PBEsol predicts that Au5CuBi4 in I4, #79 has a calculated energy gap of 0.00 eV. r2SCAN predicts that the (001) surface plane of Ta5NbW6 in Immm, #71 (13.6 Å film) has a calculated energy gap of 0.00 eV. HISS predicts that the (110) surface plane of Hf2NbAg in P4/mmm, #123 (4.8 Å film) has a calculated energy gap of 0.00 eV. GW (G0W0 from r2SCAN) predicts that the (111) surface plane of Ca2RuH6 in Fm-3m, #225 (12.3 Å film) has a calculated energy gap of 4.09 eV. HSE06 gives the (101) surface of BaMgAsH in P4/nmm (11.9 Å film) a calculated energy gap of 2.10 eV. N12 gives Sr2Ca2Si3GeN4 in Pm, #6 a calculated energy gap of 0.00 eV. HSE06 predicts that the (10-10) surface plane of ScRhAs in P-62m, #189 (5.7 Å film) has a calculated energy gap of 0.00 eV. PBEsol predicts that the (010) surface plane of TiAu2Zn2 in Cmcm, #63 (8.6 Å film) has a calculated energy gap of 0.00 eV. HISS+SOC predicts that the (001) surface plane of WTiO4 in P21, #4 (5.1 Å film) has a calculated energy gap of 1.67 eV. HISS gives Sr3CaPd4P4 in Pmm2 a calculated energy gap of 0.00 eV. r2SCAN predicts that the (11-20) surface plane of CsFeGaF6 in P312, #149 (5.4 Å film) has a calculated energy gap of 1.52 eV. SOGGA predicts that InAl2P2As in Imm2, #44 has a calculated energy gap of 1.18 eV. HSE06 gives Sc4LiAg3Se8 in I-4, #82 a calculated energy gap of 1.48 eV. HSE12s predicts that Ta8Ag3Au in P1, #1 has a calculated energy gap of 0.00 eV. HSE06 predicts that the (110) surface of Hf2MoRu in P4/mmm (9.1 Å film) has a calculated energy gap of 0.00 eV. r2SCAN gives the (001) surface plane of YFeF6 in Fm-3m, #225 (12.3 Å film) a calculated energy gap of 1.68 eV. r2SCAN+rVV10 gives SbAlO3 in R3m, #160 a calculated energy gap of 3.46 eV. PBEsol predicts that the (100) surface plane of LaGe in Cmcm, #63 (9.1 Å film) has a calculated energy gap of 0.00 eV. When bulk LaGe (Pnma) is measured, the band gap is 0 eV (metallic, no gap). HSE06 gives SrCoGe2O6 in C2/c, #15 a calculated energy gap of 3.54 eV. r2SCAN predicts that HfZr2N3 in P21/m has a calculated energy gap of 0.00 eV. TASK predicts that the (001) surface plane of Al2O3 in P21/c, #14 (10.1 Å film) has a calculated energy gap of 4.67 eV. Experimentally, bulk Al2O3 (α, R-3c) has a band gap of 8.8 eV (direct). r2SCAN+D3(BJ)-ATM+SOC gives Hf2NbSnS8 in P2/m, #10 a calculated energy gap of 0.00 eV. PBEsol gives the (100) surface plane of Ag2SnS2Se in Cmc21, #36 (6.1 Å film) a calculated energy gap of 1.36 eV. HSE06 predicts that the (100) surface of Sc6RuCo in I4/mmm (11.1 Å film) has a calculated energy gap of 0.00 eV. HSE06 gives the (100) surface plane of Sc4RuCo in I422, #97 (9.4 Å film) a calculated energy gap of 0.00 eV. HSE06 predicts that a sheet of W2SeTe3 in P2/m (4 layers) has a calculated energy gap of 1.29 eV. SCAN gives cubic CsPbBr3 in Pm-3m, #221 a calculated energy gap of 2.00 eV. HSE12 predicts that Mg3La2YAg3 in Amm2, #38 has a calculated energy gap of 0.00 eV. HSE06 predicts that the (101) surface plane of Au8Al in I4/mmm, #139 (14.4 Å film) has a calculated energy gap of 0.00 eV. PBEsol+D3(BJ) predicts that the (11-20) surface plane of CaAu2Al in R-3m, #166 (8.9 Å film) has a calculated energy gap of 0.00 eV. r2SCAN predicts that a (11-20) film of MgSn2As2 (about 8 Å thick (on the ordered crystal's own axes), with Pb for the outermost Sn) has a calculated energy gap of 0.33 eV. LDA predicts that the (110) surface of SrY2Ni4Ga2 in C2/m (7.6 Å film) has a calculated energy gap of 0.00 eV.